{"compound": "F⁻ cleavage of Si-C in Si(OH)3-C6H5(aq), a cluster model of a low-κ film as made or after plasma", "system": "plus 3 explicit H2O, etchant conc. 1 M, proceeding associatively", "method": "LC-ωPBE-D3(BJ)/SMD//B3LYP-D4", "remark": "this method missed its lab check; the change with temperature is unreliable", "log10 of the Eyring rate per bond in s⁻¹ (80 °C, 1 mol/L of etchant)": -11.1}
{"compound": "oxidation of the Si-H bond of Si(OH)-H on an edge of an H-saturated ten-atom Si cage, a cluster model of the (100) silicon face, by H2O2 in aqueous HF", "system": "3 additional explicit water molecules, 1 M preassociated etchant, stepwise oxidation", "method": "ωB97M-V/C-PCM//B3LYP-D4", "remark": "this method missed its lab check; the change with temperature is unreliable", "log10 of the Eyring rate per bond in s⁻¹ (80 °C, 1 mol/L of preassociated etchant)": -5.6}
{"compound": "aqueous cleavage of the Si-Ge bond of Si(OH)2-Ge on an edge of a ten-atom cage cut from silicon and capped with H, as on a (100) face, with Si elsewhere (a cluster model of SiGe) by HF", "system": "plus 3 explicit H2O, etchant conc. 1 M, proceeding associatively", "method": "PBE0-D3(BJ)/SMD//B3LYP-D4", "remark": "this method missed its lab check; the change with temperature is unreliable; ωB97M-V's barriers for Ge and SiGe are far above those from measured etch rates", "log10 of the Eyring rate per bond in s⁻¹ (80 °C, 1 mol/L of etchant)": 3.4}
{"compound": "aqueous cleavage of the Ge-O bond of Ge(GeH3)3-OH (a cluster model of germanium) by acid hydrolysis with H3O⁺", "system": "plus 3 explicit H2O, etchant conc. 1 M, proceeding associatively", "method": "ωB97M-V/C-PCM//B3LYP-D4", "remark": "this method missed its lab check; the change with temperature is unreliable; the vibrations don't confirm a saddle", "log10 of the Eyring rate per bond in s⁻¹ (80 °C, 1 mol/L of etchant)": 5.4, "log10 of the Eyring rate per bond in s⁻¹ (160 °C, 1 mol/L of etchant)": 5.0}
{"compound": "Ge–Si bond cleavage in Ge(SiH3)2(OH)-SiH3 (SiGe cluster model) by HF2⁻ and NH4⁺ in aqueous solution", "system": "adduct-free direct pathway, 1 M etchant as a preformed complex, 3 added explicit waters", "method": "LC-ωPBE-D3(BJ)/SMD//B3LYP-D4", "remark": "this method missed its lab check; the change with temperature is unreliable; ωB97M-V's barriers for Ge and SiGe are far above those from measured etch rates", "log10 of the Eyring rate per bond in s⁻¹ (80 °C, 1 mol/L of preassociated etchant)": -13.9}
{"compound": "aq. HO2⁻ oxidation of SiH2(SiH3)-SiH3 (Si-Si bond, Si cluster model)", "system": "multistep oxidation in 1 M etchant with 4 extra explicit solvent waters", "method": "r²SCAN-D4/SMD//B3LYP-D4", "remark": "this method missed its lab check; the change with temperature is unreliable", "log10 of the Eyring rate per bond in s⁻¹ (80 °C, 1 mol/L of etchant)": 6.3}
{"compound": "F⁻ attack on SiH2(OH)-H in water with cleavage of the Si–H bond", "system": "plus 3 explicit H2O, etchant conc. 1 M, proceeding associatively", "method": "r²SCAN-D4/SMD//B3LYP-D4", "remark": "this method missed its lab check; the change with temperature is unreliable", "log10 of the Eyring rate per bond in s⁻¹ (80 °C, 1 mol/L of etchant)": 0.3}
{"compound": "aqueous cleavage of the Si-H bond of Si(OSiH3)3-H (a cluster model of silicon's native oxide) by water (helped by ethylenediamine)", "system": "plus 3 explicit H2O, etchant conc. 1 M, proceeding associatively", "method": "LC-ωPBE-D3(BJ)/SMD//B3LYP-D4", "remark": "this method missed its lab check", "log10 of the Eyring rate per bond in s⁻¹ (25 °C, 1 mol/L of etchant)": 2.3}
{"compound": "aqueous cleavage of the Sn-O bond of Sn(CH3)(OH)2-OSn(OH)2CH3 (a cluster model of a tin-oxo resist) by acetic acid", "system": "with 3 extra explicit water molecules and 1 M etchant, route where the new group first attaches to the metal", "method": "r²SCAN-D4/SMD//B3LYP-D4", "remark": "this method missed its lab check; the change with temperature is unreliable; rough, as its top isn't a saddle; the metal has fewer neighbors than in many solids, so may react far more easily than its film; the metal may hold too few waters; ωB97M-V's barriers on metals are below measured ones; forms with a further bridge, which can be much lower, were left out", "log10 of the Eyring rate per bond in s⁻¹ (80 °C, 1 mol/L of etchant)": 7.3}
{"compound": "In-O bond cleavage in In(OH)2(H2O)-OIn(OH)2(H2O) by (COOH)2(aq), with In(OH)2(H2O)-OIn(OH)2(H2O) as a model cluster for In2O3", "system": "with 3 extra explicit water molecules and 1 M etchant, route where the new group first attaches to the metal", "method": "ωB97M-V/C-PCM//B3LYP-D4", "remark": "this method missed its lab check; the change with temperature is unreliable; the metal has fewer neighbors than in many solids, so may react far more easily than its film; the metal may hold too few waters; ωB97M-V's barriers on metals are below measured ones; forms with a further bridge, which can be much lower, were left out", "log10 of the Eyring rate per bond in s⁻¹ (80 °C, 1 mol/L of etchant)": 4.2}
{"compound": "aqueous cleavage of the Si-O bond of Si(OH)2-O in the ring Si(OH)2O(SiH2O)2 (a cluster model of strained SiO2) by HF2⁻ with NH4⁺", "system": "1 M pre-complexed etchant, +3 explicit H2O, associative route", "method": "LC-ωPBE-D3(BJ)/SMD//B3LYP-D4", "remark": "this method missed its lab check; the change with temperature is unreliable", "log10 of the Eyring rate per bond in s⁻¹ (80 °C, 1 mol/L of preassociated etchant)": 2.3}
{"compound": "the aqueous cleavage of the Si-Si bond of SiHF-Si on an edge of a ten-atom cage cut from silicon and capped with H, as on a (100) face (a cluster model of silicon) by HF2⁻ with NH4⁺", "system": "3 further explicit waters, etchant at 1 mol/L, its parts already together, associative path", "method": "LC-ωPBE-D3(BJ)/SMD//B3LYP-D4", "remark": "this method missed its lab check; the change with temperature is unreliable", "log10 of the Eyring rate per bond in s⁻¹ (80 °C, 1 mol/L of preassociated etchant)": -0.5}
{"compound": "the aqueous cleavage of the Ge-Si bond of GeH(SiH3)(OH)-SiH3 (a cluster model of SiGe) by F⁻ with NH4⁺", "system": "3 further explicit waters, etchant at 1 mol/L, its parts already together, direct path with no adduct", "method": "r²SCAN-D4/SMD//B3LYP-D4", "remark": "this method missed its lab check; the change with temperature is unreliable; rough, as its top isn't a saddle; ωB97M-V's barriers for Ge and SiGe are far above those from measured etch rates", "log10 of the Eyring rate per bond in s⁻¹ (80 °C, 1 mol/L of preassociated etchant)": -8.7}
{"compound": "silicon nitride wet-etch step in which two HF molecules cleave the Si-N bond of the model cluster Si(NH2)F2-NHSiH3 in water", "system": "1 M pre-complexed etchant, +3 explicit H2O, associative route", "method": "r²SCAN-D4/SMD//B3LYP-D4", "remark": "this method missed its lab check; the change with temperature is unreliable; probably overstates the barrier, as another protonated group would leave first; rough, as its top isn't a saddle; ωB97M-V's Si-N barriers are far below those from measured etch rates", "log10 of the Eyring rate per bond in s⁻¹ (80 °C, 1 mol/L of preassociated etchant)": 5.5}
{"compound": "aqueous H2O2 oxidation of SiF3-CH2SiH3 at its Si-C bond (cluster model of SiC or SiCO)", "system": "multistep oxidation in 1 M etchant with 3 extra explicit solvent waters", "method": "PBE0-D3(BJ)/SMD//B3LYP-D4", "remark": "this method missed its lab check; the change with temperature is unreliable", "log10 of the Eyring rate per bond in s⁻¹ (80 °C, 1 mol/L of etchant)": -5.8}
{"compound": "Mo–O bond cleavage in MoO2(OH)-OMoO2OH (a cluster model of MoO3) by HF2⁻ in aqueous solution", "system": "with 3 extra explicit water molecules and 1 M etchant, route where the new group first attaches to the metal", "method": "ωB97M-V/C-PCM//B3LYP-D4", "remark": "this method missed its lab check; the change with temperature is unreliable; a lower path may exist; the metal has fewer neighbors than in many solids, so may react far more easily than its film; the metal may hold too few waters; ωB97M-V's barriers on metals are below measured ones; forms with a further bridge, which can be much lower, were left out", "log10 of the Eyring rate per bond in s⁻¹ (80 °C, 1 mol/L of etchant)": 5.9}